First-principles data

## Cs2InAuBr6 (Fm-3m)
PBEsol results
remark: doubtful: the cell is unstable against strain in DFT
elastic constant C11: -34.78 GPa
elastic constant C12: 65.74 GPa
elastic constant C44: 9.61 GPa